First-principles data

At the PBEsol on r2SCAN geometries level, Zr diffusing by the vacancy mechanism in IrO<sub>2</sub> (space group P4<sub>2</sub>/mnm) (Ir sublattice, paired with V_Ir, rich limits at the elemental references or the onset of spontaneous vacancy formation, other compounds not considered) (remark: the same calculation in r2SCAN missed its lab check; a structure wasn't relaxed in its final electronic state; diffusion in real samples may be far faster) shows an E<sub>a</sub> for diffusion, equilibrium c<sub>v</sub>, Ir-rich of 7.62 eV and an E<sub>a</sub> for diffusion, equilibrium c<sub>v</sub>, O-rich of 4.97 eV. According to r2SCAN, V migration by the vacancy mechanism in Ni2Al3 (space group P-3m1) (on Ni's site, paired with a vacancy of Ni, rich limits set by the pure elements or spontaneous vacancies, ignoring other compounds) (remark: this method missed its lab check; an upper bound; diffusion in real samples may be far faster) has an E<sub>a</sub> for diffusion, equilibrium c<sub>v</sub>, Ni-rich of 3.94 eV and an E<sub>a</sub> for diffusion, equilibrium c<sub>v</sub>, Al-rich of 2.34 eV. According to RPBE on r2SCAN geometries, Be diffusing by the vacancy mechanism in V<sub>2</sub>AlC (space group P6<sub>3</sub>/mmc) (on the Al sublattice, in a pair with one Al vacancy) (remark: the same calculation in r2SCAN missed its lab check; diffusion in real samples may be far faster) has a Q with thermal equilibrium vacancies (relative to bulk Al) of 3.51 eV. At the optB86b-vdW on r2SCAN geometries level, In diffusing by the vacancy mechanism in W<sub>2</sub>C (space group P-31m) (W sublattice, paired with V_W, rich limits at the elemental references or the onset of spontaneous vacancy formation, other compounds not considered) (remark: the same calculation in r2SCAN missed its lab check; diffusion in real samples may be far faster) shows an E<sub>a</sub> for diffusion, equilibrium c<sub>v</sub>, W-rich of 4.41 eV and an E<sub>a</sub> for diffusion, equilibrium c<sub>v</sub>, C-rich of 4.33 eV. According to RPBE on r2SCAN geometries, Cd diffusing by the vacancy mechanism in RuTi (space group Pm-3m) (Ru sublattice, paired with V_Ru, rich limits at the elemental references or the onset of spontaneous vacancy formation, other compounds not considered) (remark: the same calculation in r2SCAN missed its lab check; an upper bound; diffusion in real samples may be far faster) has an E<sub>a</sub> for diffusion, equilibrium c<sub>v</sub>, Ru-rich of 6.19 eV and an E<sub>a</sub> for diffusion, equilibrium c<sub>v</sub>, Ti-rich of 4.70 eV. According to RPBE on r2SCAN geometries, Be diffusing by the vacancy mechanism in Ti<sub>2</sub>AlC (space group P6<sub>3</sub>/mmc) (on the Al sublattice, in a pair with one Al vacancy) (remark: the same calculation in r2SCAN missed its lab check; diffusion in real samples may be far faster) has a Q with thermal equilibrium vacancies (relative to bulk Al) of 3.54 eV. According to optB86b-vdW on r2SCAN geometries, In migration by the vacancy mechanism in MoSi2 (space group I4/mmm) (on Si's site, paired with a vacancy of Si, rich limits set by the pure elements or spontaneous vacancies, ignoring other compounds) (remark: the same calculation in r2SCAN missed its lab check; may not be converged with the cell's size; diffusion in real samples may be far faster) has an E<sub>a</sub> for diffusion, equilibrium c<sub>v</sub>, Mo-rich of 2.13 eV and an E<sub>a</sub> for diffusion, equilibrium c<sub>v</sub>, Si-rich of 2.82 eV. At the PBEsol on r2SCAN geometries level, Y diffusing by the vacancy mechanism in PtAl<sub>2</sub> (space group Fm-3m) (Al sublattice, paired with V_Al, rich limits at the elemental references or the onset of spontaneous vacancy formation, other compounds not considered) (remark: the same calculation in r2SCAN missed its lab check; may not be converged with the cell's size; diffusion in real samples may be far faster) shows an E<sub>a</sub> for diffusion, equilibrium c<sub>v</sub>, Pt-rich of 1.58 eV and an E<sub>a</sub> for diffusion, equilibrium c<sub>v</sub>, Al-rich of 2.88 eV. According to optB86b-vdW on r2SCAN geometries, Ni diffusing by the vacancy mechanism in TiSi (space group Pnma) (on the Ti site, paired with a V_Ti, axes b < c < a, rich limits from the pure elements or spontaneous vacancy formation, competing phases ignored) (remark: the same calculation in r2SCAN missed its lab check; diffusion in real samples may be far faster) has an E<sub>a</sub> for diffusion, equilibrium c<sub>v</sub>, Ti-rich of 6.04 eV and an E<sub>a</sub> for diffusion, equilibrium c<sub>v</sub>, Si-rich of 4.49 eV. According to r2SCAN, Na diffusing by the vacancy mechanism in TiC (space group Fm-3m) (Ti sublattice, paired with V_Ti, rich limits at the elemental references or the onset of spontaneous vacancy formation, other compounds not considered) (remark: this method missed its lab check; a lower path may be missing; diffusion in real samples may be far faster) has an E<sub>a</sub> for diffusion, equilibrium c<sub>v</sub>, Ti-rich of 7.54 eV and an E<sub>a</sub> for diffusion, equilibrium c<sub>v</sub>, C-rich of 6.74 eV. At the RPBE on r2SCAN geometries level, Ge diffusing by the vacancy mechanism in ScAl (space group Pm-3m) (Ge on an Sc site next to an Sc vacancy, the lowest-energy complex having Ge shifted to Al's site, μ limits set by elemental references or spontaneous vacancies, other phases excluded) (remark: the same calculation in r2SCAN missed its lab check; an upper bound; diffusion in real samples may be far faster) shows an E<sub>a</sub> for diffusion, equilibrium c<sub>v</sub>, Sc-rich of 1.77 eV and an E<sub>a</sub> for diffusion, equilibrium c<sub>v</sub>, Al-rich of 0.91 eV. According to PBEsol on r2SCAN geometries, Ti diffusing by the vacancy mechanism in AuAl<sub>2</sub> (space group Fm-3m) (Al sublattice, paired with V_Al, rich limits at the elemental references or the onset of spontaneous vacancy formation, other compounds not considered) (remark: the same calculation in r2SCAN missed its lab check; diffusion in real samples may be far faster) has an E<sub>a</sub> for diffusion, equilibrium c<sub>v</sub>, Au-rich of 2.25 eV and an E<sub>a</sub> for diffusion, equilibrium c<sub>v</sub>, Al-rich of 2.93 eV. According to optB86b-vdW on r2SCAN geometries, Pt diffusing by the vacancy mechanism in WC (space group P-6m2) (W sublattice, paired with V_W, rich limits at the elemental references or the onset of spontaneous vacancy formation, other compounds not considered) (remark: the same calculation in r2SCAN missed its lab check; diffusion in real samples may be far faster) has an E<sub>a</sub> for diffusion, equilibrium c<sub>v</sub>, W-rich of 9.70 eV and an E<sub>a</sub> for diffusion, equilibrium c<sub>v</sub>, C-rich of 9.21 eV. At the RPBE on r2SCAN geometries level, La diffusing by the vacancy mechanism in Ta (space group Im-3m) (on the Ta sublattice, in a pair with one Ta vacancy) (remark: the same calculation in r2SCAN missed its lab check on differences between solutes) shows a Q with thermal equilibrium vacancies of 3.00 eV and an activation energy for diffusion with a frozen-in vacancy concentration of 0.05 eV. According to optB86b-vdW on r2SCAN geometries, Rh diffusing by the vacancy mechanism in NbC (space group Fm-3m) (C sublattice, paired with V_C, rich limits at the elemental references or the onset of spontaneous vacancy formation, other compounds not considered) (remark: the same calculation in r2SCAN missed its lab check; diffusion in real samples may be far faster) has an E<sub>a</sub> for diffusion, equilibrium c<sub>v</sub>, Nb-rich of 2.73 eV and an E<sub>a</sub> for diffusion, equilibrium c<sub>v</sub>, C-rich of 2.86 eV. According to r2SCAN, Y diffusing by the vacancy mechanism in RhAl (space group Pm-3m) (Rh sublattice, paired with V_Rh, rich limits at the elemental references or the onset of spontaneous vacancy formation, other compounds not considered) (remark: this method missed its lab check; may not be converged with the cell's size; an upper bound; diffusion in real samples may be far faster) has an E<sub>a</sub> for diffusion, equilibrium c<sub>v</sub>, Rh-rich of 5.16 eV and an E<sub>a</sub> for diffusion, equilibrium c<sub>v</sub>, Al-rich of 3.38 eV. According to optB86b-vdW on r2SCAN geometries, Os diffusing by the vacancy mechanism in W (space group Pm-3n) (on the W sublattice, in a pair with one W vacancy) (remark: the same calculation in r2SCAN missed its lab check on differences between solutes) has a Q with thermal equilibrium vacancies of 6.76 eV and an activation energy for diffusion with a frozen-in vacancy concentration of 3.15 eV. At the PBEsol on r2SCAN geometries level, Sn diffusing by the vacancy mechanism in NiAl (space group Pm-3m) (Sn on an Ni site next to an Ni vacancy, the lowest-energy complex having Sn shifted to Al's site, μ limits set by elemental references or spontaneous vacancies, other phases excluded) (remark: the same calculation in r2SCAN missed its lab check; an upper bound; diffusion in real samples may be far faster) shows an E<sub>a</sub> for diffusion, equilibrium c<sub>v</sub>, Ni-rich of 3.04 eV and an E<sub>a</sub> for diffusion, equilibrium c<sub>v</sub>, Al-rich of 1.92 eV. At the RPBE on r2SCAN geometries level, K diffusing by the vacancy mechanism in Al<sub>3</sub>Sc (space group Pm-3m) (Al sublattice, paired with V_Al, rich limits at the elemental references or the onset of spontaneous vacancy formation, other compounds not considered) (remark: the same calculation in r2SCAN missed its lab check; diffusion in real samples may be far faster) shows an E<sub>a</sub> for diffusion, equilibrium c<sub>v</sub>, Al-rich of 2.12 eV and an E<sub>a</sub> for diffusion, equilibrium c<sub>v</sub>, Sc-rich of 1.54 eV. According to PBEsol on r2SCAN geometries, Ti diffusing by the vacancy mechanism in Ag (space group Fm-3m) (on the Ag sublattice, in a pair with one Ag vacancy) (remark: the same calculation in r2SCAN missed its lab check on differences between solutes) has a Q with thermal equilibrium vacancies of 1.99 eV and an activation energy for diffusion with a frozen-in vacancy concentration of 1.00 eV. At the PBEsol on r2SCAN geometries level, Ag diffusing by the vacancy mechanism in MoC (space group P-6m2) (C sublattice, paired with V_C, rich limits at the elemental references or the onset of spontaneous vacancy formation, other compounds not considered) (remark: the same calculation in r2SCAN missed its lab check; an upper bound; diffusion in real samples may be far faster) shows an E<sub>a</sub> for diffusion, equilibrium c<sub>v</sub>, Mo-rich of 3.76 eV and an E<sub>a</sub> for diffusion, equilibrium c<sub>v</sub>, C-rich of 4.21 eV. At the PBEsol on r2SCAN geometries level, Zr migration by the vacancy mechanism in VN (space group P-6m2) (on V's site, paired with a vacancy of V, rich limits set by the pure elements or spontaneous vacancies, ignoring other compounds) (remark: the same calculation in r2SCAN missed its lab check; a structure wasn't relaxed in its final electronic state; diffusion in real samples may be far faster) shows an E<sub>a</sub> for diffusion, equilibrium c<sub>v</sub>, V-rich of 6.80 eV and an E<sub>a</sub> for diffusion, equilibrium c<sub>v</sub>, N-rich of 4.04 eV. At the optB86b-vdW on r2SCAN geometries level, K diffusing by the vacancy mechanism in Rh (space group Fm-3m) (on the Rh sublattice, in a pair with one Rh vacancy) (remark: the same calculation in r2SCAN missed its lab check on differences between solutes) shows a Q with thermal equilibrium vacancies of 3.10 eV and an activation energy for diffusion with a frozen-in vacancy concentration of 1.05 eV. At the RPBE on r2SCAN geometries level, Ir diffusing by the vacancy mechanism in Ru<sub>2</sub>Al<sub>3</sub> (space group I4/mmm) (Al sublattice, paired with V_Al, rich limits at the elemental references or the onset of spontaneous vacancy formation, other compounds not considered) (remark: the same calculation in r2SCAN missed its lab check; an upper bound; diffusion in real samples may be far faster) shows an E<sub>a</sub> for diffusion, equilibrium c<sub>v</sub>, Ru-rich of 2.31 eV and an E<sub>a</sub> for diffusion, equilibrium c<sub>v</sub>, Al-rich of 3.44 eV.